Formula & System & Functional & Remark & O 1s binding energy (referenced to the vacuum level of the adsorbate-free surface, calibrated to one measured line) [eV] & Binding energy offset of the oxygen 1s photoemission peak from the substrate's own peak [eV] \\
\hline
hydroxylated α-Al2O3(0001), with 5.1 terminal OH and 5.1 bridging OH per nm² & surface O atom (bonded to 3 Al; accepting an H bond from O; 2.3 Å below the adsorbate-free surface's top heavy atom) beside intact adsorbed EtOH, coverage 0.73 per nm² & HSE06 ΔSCF on r²SCAN+rVV10 geometries & a bond of the surface opens & 536.39 & -0.10 \\
bare β-Ga2O3(010) & O atom (bonded to C, and to Ga of the surface; O-C 1.17 Å, O-surface Ga 2.17 Å) of intact adsorbed Mo(CO)6, coverage 0.73 per nm² & HSE06 ΔSCF on r²SCAN+rVV10 geometries & its lab check passed, but had no case like this; the surface is metastable, as it has a lower form & 539.59 & 3.30 \\